Simulation summary

Calculations on Cl elimination from adsorbed SiCl4 to adsorbed SiCl3 on Si-terminated ZrSi2(021) (lattice axes c < a < b) with rev-vdW-DF2 (remark: this method missed its lab check; DFT didn't follow the whole path) yield an activation barrier relative to the adsorbed reactant of 0.30 eV and a transition-state energy relative to the gas-phase reactant of -0.07 eV.
With optB88-vdW//rev-vdW-DF2, we obtain for the reaction AlH3(N(CH3)3)* → AlH2(N(CH3)3)* + H* on Ru(0001) precovered with 1.3 hfac per nm² (1.59 nm² cell, hfac: hexafluoroacetylacetonate) (remark: the same calculation in rev-vdW-DF2 missed its lab check on clean surfaces' barriers; it may split as it lands) an activation barrier relative to the adsorbed reactant of 0.10 eV.
With RPBE//rev-vdW-DF2, we obtain for the reaction Co(iPr-amd)2* → Co(CH3CH(CH3)NC(CH2)NCH(CH3)CH3)(iPr-amd)* + H* on Si-terminated CoSi2(111) precovered with 6.1 H per nm² (1.49 nm² cell, iPr-amd: N,N'-diisopropylacetamidinate) (remark: may be bound too weakly, as this method favours another spin; the reactant is unbound in this method, so this means little) an activation barrier relative to the adsorbed reactant of 1.01 eV.
Calculations on the reaction C2* → 2 C* on Al/Cu-terminated θ-CuAl2(101) with RPBE//rev-vdW-DF2 (remark: the surface itself rearranges) yield an activation barrier relative to the adsorbed reactant of 1.60 eV.
Calculations on the reaction Ru(acac)2(CO)2* → Ru(CH3C(O)CC(CH3)O)(acac)(CO)2* + H* on Al-terminated RuAl(100) precovered with 22.3 Ru per nm² (1.61 nm² cell, acac: acetylacetonate) with r2SCAN+rVV10//rev-vdW-DF2 (remark: the same calculation in rev-vdW-DF2 missed its lab check on clean surfaces' barriers; may include the slab's own magnetism; the program warned about an electronic state; the search may have missed a lower arrangement of the layer) yield an activation barrier relative to the adsorbed reactant of 0.88 eV.
Calculations on the reaction Al(EtCp)Cl* → Al(EtCp)* + Cl* on Al-terminated NiAl(100) with RPBE//rev-vdW-DF2 (remark: an adsorbate's ring lies on the surface, and has nearly left its metal) yield an activation barrier relative to the adsorbed reactant of 0.40 eV.
With optB88-vdW//rev-vdW-DF2, we obtain for the reaction Si(CH3)(N(C(CH3)(NCH3))(CH3))* → SiN(C(CH3)(NCH3))(CH3)* + CH3* on Ni(111) (remark: the same calculation in rev-vdW-DF2 missed its lab check) an activation barrier relative to the adsorbed reactant of 1.13 eV.
With r2SCAN+rVV10//rev-vdW-DF2, we obtain for the surface reaction CH3CH2OH_ads → CH3CH2O_ads + H_ads on Mo(110) with 1.8 × 10¹⁴ cm⁻² of preadsorbed CH2CHCHCH2 (surface cell area 1.12 nm²) (remark: the same calculation in rev-vdW-DF2 missed its lab check on clean surfaces' barriers; the layer has a lower arrangement that the search missed) an activation barrier relative to the adsorbed reactant of 0.25 eV, a reverse barrier height, Eb,rev, from products at infinite separation on the surface of 2.15 eV and a transition-state energy relative to that on the clean surface, both referenced to the gas phase of 0.12 eV.
Calculations on CH2C(CH2)NH(a) → CH2C(CH2)N(a) + H(a) on HfN(100)-Hf/N with optB88-vdW//rev-vdW-DF2 (remark: the same calculation in rev-vdW-DF2 missed its lab check) yield an activation barrier relative to the adsorbed reactant of 1.46 eV.
Calculations on the reaction SiHCl3* → SiHCl2* + Cl* on Ni/Si-terminated NiSi(111) precovered with 1.9 (Cp) per nm² (surface cell area 1.54 nm²) with rev-vdW-DF2 (remark: this method missed its lab check on clean surfaces' barriers; the surface itself rearranges; the layer rearranges into a higher form than its reference, and a lower one may exist; a lower path, on which other bonds change too, may exist; the saddle is mainly another motion than the bond's breaking) yield an activation barrier relative to the adsorbed reactant of 1.00 eV, a reverse barrier height, Eb,rev, from products at infinite separation on the surface of 2.61 eV and a transition-state energy relative to the gas-phase reactant of 0.51 eV.
Calculations on the surface reaction Ir(CH2CCH2)(CO)3(ads) → Ir(CO)3(ads) + CH2CCH2(ads) on CH3C-covered Ir(111) (6.2 CH3C per nm²) (surface cell area 1.61 nm²) with r2SCAN+rVV10//rev-vdW-DF2 (remark: the same calculation in rev-vdW-DF2 missed its lab check on clean surfaces' barriers; an adsorbed state may be short-lived) yield an activation barrier relative to the adsorbed reactant of 0.33 eV.
With rev-vdW-DF2, we obtain for the reaction Al(C2H5)3* → Al(C2H5)2* + C2H5* on Al/Sc-terminated Al3Sc(111) precovered with 2.5 Me-amd per nm² (2.03 nm² cell, Me-amd: N,N'-dimethylacetamidinate) (remark: this method missed its lab check on clean surfaces' barriers; the layer rearranges into a higher form than its reference, and a lower one may exist) an activation barrier relative to the adsorbed reactant of 0.78 eV and a transition-state energy relative to the gas-phase reactant of 0.00 eV.
With rev-vdW-DF2, we obtain for the reaction MoOI4* → MoOI3* + I* on Si-terminated Mo5Si3(110) (remark: this method missed its lab check) an activation barrier relative to the adsorbed reactant of 0.06 eV and a transition-state energy relative to the gas-phase reactant of -4.52 eV.
With RPBE//rev-vdW-DF2, we obtain for SiH3CH3* dissociation into SiH2CH3* and H* on Si-terminated NbSi2(10-12) with 16.3 preadsorbed F atoms per nm² (surface cell area 1.53 nm²) (remark: the surface itself rearranges; it may split as it lands; the layer has a lower arrangement that the search missed; the layer rearranges into a higher form than its reference, and a lower one may exist; may include a further rebuilding of the surface; the reactant is unbound in this method, so this means little) an activation barrier relative to the adsorbed reactant of 2.18 eV.
With RPBE//rev-vdW-DF2, we obtain for the surface reaction PH(ads) → H(ads) + P(ads) on Al-terminated Ni2Al3(10-11) an activation barrier relative to the adsorbed reactant of 0.40 eV.
Calculations on the formation of Ti(NH2)* and CH3CH(CH3)OH* from Ti(CH3CH(CH3)OH)(NH2)* on TiN(100) terminated by both N and Ti atoms with r2SCAN+rVV10//rev-vdW-DF2 (remark: the same calculation in rev-vdW-DF2 missed its lab check; only an estimate, as no saddle converged) yield an activation barrier relative to the adsorbed reactant of 0.53 eV.
With RPBE//rev-vdW-DF2, we obtain for the reaction CHC* → C2* + H* on Al-terminated D023-ZrAl3(110) an activation barrier relative to the adsorbed reactant of 0.92 eV.
Calculations on the reaction CoCp2* → Co(Cp)* + (Cp)* on Co/Si-terminated CoSi(100) precovered with 5.1 CH3 per nm² (surface cell area 1.56 nm²) with RPBE//rev-vdW-DF2 (remark: a lower path may have been missed; DFT didn't follow the whole path; the reactant is unbound in this method, so this means little) yield an activation barrier relative to the adsorbed reactant of 2.32 eV.
With RPBE//rev-vdW-DF2, we obtain for SiH3CH3* dissociation into SiH2CH3* and H* on Si-terminated TaSi2(10-12) with 15.7 preadsorbed F atoms per nm² (surface cell area 1.53 nm²) (remark: the surface itself rearranges; the layer rearranges into a lower form than its reference; the layer has a lower arrangement that the search missed; counts from the reactant's rearranged layer; the search may have missed a lower arrangement of the layer; may include a further rebuilding of the surface; the reactant is unbound in this method, so this means little) an activation barrier relative to the adsorbed reactant of 0.59 eV.
With rev-vdW-DF2, we obtain for the surface reaction CH3CH(CH3)OH(ads) → CH3CH(CH3)O(ads) + H(ads) on Cp-covered Rh(111) (1.9 Cp nm⁻²) (surface cell area 1.57 nm²) (remark: this method missed its lab check on clean surfaces' barriers) an activation barrier relative to the adsorbed reactant of 0.58 eV.
With optB88-vdW//rev-vdW-DF2, we obtain for adsorbed AlH(CH3)2Cl → adsorbed Al(CH3)2Cl + adsorbed H on η2-CuAl(001) with Al/Cu termination, lattice axes labelled so that b < c < a (remark: the same calculation in rev-vdW-DF2 missed its lab check) an activation barrier relative to the adsorbed reactant of 0.60 eV.
Calculations on the reaction Ta((CH3)3CN)(HN(CH3)2)N* → Ta((CH3)3CN)N* + HN(CH3)2* on N-terminated ε-TaN(10-11) with optB88-vdW//rev-vdW-DF2 (remark: the same calculation in rev-vdW-DF2 missed its lab check; the barrier may be far too high, as the path may not begin at the reactant's lowest pose; the saddle is mainly another motion than the bond's breaking) yield an activation barrier relative to the adsorbed reactant of 1.32 eV.
Calculations on the reaction Rh(CH2CHCH2)(CO)2* → Rh(CH2CCH2)(CO)2* + H* on Si-terminated MnP-type RhSi(011) (axes b < a < c) precovered with 7.6 CH3 per nm² (surface cell area 1.58 nm²) with optB88-vdW//rev-vdW-DF2 (remark: the same calculation in rev-vdW-DF2 missed its lab check on clean surfaces' barriers; the layer rearranges into a higher form than its reference, and a lower one may exist; the barrier may be far too high, as the path may not begin at the reactant's lowest pose; the search may have missed a lower arrangement of the layer; the barrier may be too low, as DFT didn't follow the whole path) yield an activation barrier relative to the adsorbed reactant of 1.94 eV.
Calculations on the dissociation of adsorbed MoBr4 into adsorbed MoBr3 and Br on H-covered, Si-terminated tetragonal MoSi2(112) (7.3 H nm⁻²) (surface cell area 1.24 nm²) with RPBE//rev-vdW-DF2 (remark: the surface itself rearranges; the layer rearranges into a higher form than its reference, and a lower one may exist) yield an activation barrier relative to the adsorbed reactant of 0.00 eV, a transition-state energy relative to the gas-phase reactant of 0.06 eV and a transition-state energy relative to that on the clean surface, both referenced to the gas phase of 1.47 eV.
With rev-vdW-DF2, we obtain for the reaction AlH(CH3)2* → Al(CH3)2* + H* on Al/Ir-terminated IrAl(110) precovered with 7.8 CH3 per nm² (1.02 nm² cell) (remark: this method missed its lab check on clean surfaces' barriers; an adsorbed state may be short-lived; the surface itself rearranges; the layer rearranges into a higher form than its reference, and a lower one may exist) an activation barrier relative to the adsorbed reactant of 0.84 eV and a reverse barrier height, Eb,rev, from products at infinite separation on the surface of 1.35 eV.
Calculations on the reaction Si2Cl6* → 2 SiCl3* on Ni-terminated δ-Ni2Si(100) (axes b < a < c) precovered with 3.8 CO per nm² (1.05 nm² cell) with rev-vdW-DF2 (remark: this method missed its lab check on clean surfaces' barriers; the layer rearranges into a higher form than its reference, and a lower one may exist; DFT didn't follow the whole path) yield an activation barrier relative to the adsorbed reactant of 1.22 eV and a transition-state energy relative to the gas-phase reactant of 0.57 eV.
Calculations on the reaction PtCl2(CO)2* → PtCl(CO)2* + Cl* on Si-terminated PtSi(011) (axes b < a < c) precovered with 5.7 Cl per nm² (surface cell area 1.58 nm²) with rev-vdW-DF2 (remark: this method missed its lab check on clean surfaces' barriers; the saddle has no imaginary mode on a rigid slab; the surface itself rearranges; the saddle is mainly another motion than the bond's breaking) yield an activation barrier relative to the adsorbed reactant of 1.50 eV and a transition-state energy relative to the gas-phase reactant of 1.08 eV.